Calculated properties

PBEsol on r2SCAN+rVV10 geometries gives RP Ba3Hf2O7 ((001) film at -2% biaxial strain, space group Ccce, the ideal Ruddlesden-Popper cell's axes a ≤ b) (remark: not checked against measurements; its symmetry isn't settled) a mean Born dynamical charge of oxygen in the a direction of -2.83 e, an average Born effective charge of O along the b axis of -2.83 e and a mean O Born charge Z* parallel to the c axis of -2.72 e.

r2SCAN on HSE06 geometries predicts that Ga_Zr-Ta_Zr in monoclinic zirconium(IV) oxide (charge -1, spin 1/2, about C1 symmetry, nucleus: Zr with 7 O at 2.06 to 2.33 Å, 3.27 Å from the atom with the most spin) (remark: not checked against measurements) has an e²qQ/h (⁹¹Zr) of 19.5 MHz.

DFT-r2SCAN predicts that an O atom (bonded to 3 In and 1 Zn; 2.37 Å from the defect) at an O vacancy holding two H (charge 0; as two H on metals; the missing O was bonded to 3 In; nearest metals In at 2.1 Å, In at 2.2 Å, In at 2.2 Å, In at 3.0 Å and In at 3.4 Å) in a-InGaZnO (In:Ga:Zn = 4:1:1) (remark: not checked against measurements; a learned potential made the glass; with the core hole its sign may differ) has an O 1s XPS binding energy shift (initial-state approximation) referenced to the mean of all O sites in the defect-free film of 0.04 eV and an O 1s BE shift (initial state only, same atom, defective minus pristine) of -0.12 eV.

DFT-PBEsol predicts that centrosymmetric orthorhombic (Pbcn) HfO2 with Y dopants on 12.5% and Mo dopants on 6.25% of the metal sites (stress-free, Hf26Y4Mo2O64 SQS supercell, one configuration) (remark: not checked against measurements) has a calculated energy band gap (counting any defect levels) of 2.3 eV.

DFT-r2SCAN gives Si_N-H_i in beta-trisilicon tetranitride (space group P63/m, no. 176) (N site type: 3 × Si at mean 1.74 Å, spin polarization 0 μB at q = 0 and 1 μB at q = -1) (remark: one charge is never the lowest (negative U); this method missed its lab check) a (0/1-) acceptor level above the valence band of 4.26 eV and a (0/1-) acceptor level below the conduction band of 0.73 eV.

r2SCAN-D4//ωB97X-D3(BJ) predicts that the reaction of W(OH)F5 with H2O to form W(OH)2F4 and HF in the gas phase (remark: the same calculation in ωB97M-V missed its lab check on activation energies) has a ΔH‡ (298 K, singlet path, vs. separated reactants) of 47.7 kJ mol⁻¹.

harmonic transition-state theory on optB88-vdW//rev-vdW-DF2 predicts that the reaction Co(iPr-dad)2* → Co(iPr-dad)* + iPr-dad* on Co/Si-terminated CoSi(100) precovered with 3.8 I per nm² (1.56 nm² cell, iPr-dad: 1,4-diisopropyl-1,4-diazabutadiene) (remark: the same calculation in rev-vdW-DF2 missed its lab check on clean surfaces' barriers; the barrier may be too high, as the path starts above the reactants' lowest state; the search may have missed a lower arrangement of the layer; a lower path may have been missed; DFT didn't follow the whole path; may be too fast, as any rise to the separated fragments isn't counted) has a decadic logarithm of the forward rate coefficient in s⁻¹ at 200 °C of -3.3, a decadic logarithm of the forward rate coefficient in s⁻¹ at 300 °C of -0.5 and a decadic logarithm of the forward rate coefficient in s⁻¹ at 400 °C of 1.5.

harmonic transition-state theory on r2SCAN+rVV10//rev-vdW-DF2 gives the dissociation of adsorbed RhCl(CO)2 into adsorbed Rh(CO)2 and Cl on B-precovered Rh(211) (10.3 B atoms per nm²) (cell cross-section 1.07 nm^2) (remark: the same calculation in rev-vdW-DF2 missed its lab check on clean surfaces' barriers; the slab's lower magnetic state isn't used; may be too fast, as any rise to the separated fragments isn't counted) a log10 of the reactive uptake coefficient per gas-surface collision at T = 300 °C of 0.0.

r2SCAN on HSE06 geometries predicts that As on Si's site next to Ga on Si's site in α-quartz SiO2 (space group P3221) (charge +1, spin 1/2, about C1 symmetry, nucleus: O with 1 Si at 1.60 Å and 1 Ga at 1.75 Å, 3.01 Å from the atom with the most spin) (remark: HSE06, which gave the structure, may spread the hole too far) has a ¹⁷O quadrupole coupling constant of -5.01 MHz and an atomic spin population (Voronoi partitioning) of 0.050 electrons.

transition-state theory on rev-vdW-DF2//r2SCAN+rVV10 gives the reaction GeH4(g) → GeH3* + H* (dissociative adsorption; GeH3 goes to the In rest atom and H to the In adatom) at an adatom and the nearest rest atom (bare In and bare In) on clean In-adatom InN(0001)-(2×2) surface (periodic surface cell, 1.30 nm²) (remark: r2SCAN+rVV10 missed its lab check on barriers; its electronic state is in doubt; the path was followed in a higher electronic state) a log₁₀ of the rate of crossing the barrier from the gas, per free site, in s⁻¹, at p = 1 Torr and T = 400 °C of 2.1, a log₁₀ of the rate of crossing the barrier from the gas, per free site, in s⁻¹, at p = 1 Torr and T = 550 °C of 2.4 and a log₁₀ of the rate of crossing the barrier from the gas, per free site, in s⁻¹, at p = 1 Torr and T = 700 °C of 2.7.

G0W0@ωB97X-D3(BJ)//ωB97X-D3(BJ) gives gaseous As(NH2)(NHtBu)2 (name: aminobis(tert-butylamino)arsine) a binding energy of occupied level 13, counted from the highest, with levels of like energy grouped of 15.1 eV, a binding energy of occupied level 14, counted from the highest, with levels of like energy grouped of 15.4 eV, a binding energy of occupied level 15, counted from the highest, with levels of like energy grouped of 16.1 eV, a binding energy of occupied level 16, counted from the highest, with levels of like energy grouped of 16.1 eV, a binding energy of occupied level 17, counted from the highest, with levels of like energy grouped of 17.8 eV and a binding energy of occupied level 18, counted from the highest, with levels of like energy grouped of 18.2 eV.

DFT-PBEsol gives Hf0.5Zr0.5O2:(La,Ta) in the polar Pca2₁ phase, on 6.25% and 6.25% of cation sites respectively ((001) film with ε_xx = ε_yy = -2% in the film plane, one Hf14Zr14La2Ta2O64 SQS supercell, all polar units switched together via the tetragonal phase) (remark: not checked against measurements) a ΔE_sw (switching barrier) of 37.3 meV per formula unit, an energy of the polarization-reversed state with respect to the starting state, for a fixed dopant arrangement of -7.7 meV per formula unit and a spontaneous polarisation along c, taken as half the switched charge of 56.8 μC/cm2.

r2SCAN+rVV10 gives the etch step *Ga + *NH2 + HF(g) + H2O(g) → *Ga-F + H2O(g) + NH3(g) (HF turning NH2 into NH3, with H2O as the proton's relay) on slab of GaN(10-10) with one NH2 adsorbed at each top-layer Ga site and one H at each top-layer N site (supercell cross-section 0.99 nm²) an outward surface dipole change per cell from before to after the step, with any gas-phase product removed of -0.14 e Å.

DFT-r2SCAN gives O interstitial near the amorphous ZrO2/amorphous Al2O3 interface (defect bonded to 1 Al and 3 Zr at q = +2 and to 3 Al and 1 Zr at q = -2, located in amorphous Al2O3 1.5 Å from interface 1) (remark: one site in one model; the defect moves or rebonds away from this site; not converged with the cell's size; its depth differs with its charge; the same calculation in HSE06 missed its lab check) a Hubbard U of the defect level, U_eff, with q = 0 as the middle charge state of 1.63 eV.

r2SCAN on HSE06 geometries predicts that Pt on Hf's site in HfZrO4 (space group Pc) (polar orthorhombic phase, Hf and Zr in alternate (001) planes, charge -1, spin 1/2, about C1 symmetry, nucleus: Hf with 7 O at 2.06 to 2.25 Å, 3.57 Å from the atom with the most spin) (remark: hardly checked against measurements for such a metal; the isotropic part lacks core polarization) has a ¹⁷⁷Hf Fermi contact hyperfine interaction of -1.77 MHz and a ¹⁷⁷Hf dipolar HFC A_dip (A∥ = A_iso + 2A_dip) of 0.33 MHz.

HSE06 on r2SCAN geometries gives a Ga atom (bonded to 5 O at 1.90 to 1.99 Å) in amorphous In-Ga oxide (In:Ga = 1:1) (defect-free, quenched sample 7) (remark: such values missed their lab check; a learned potential made the glass) a C_Q (e²qQ/h) of ⁷¹Ga of 20.5 MHz.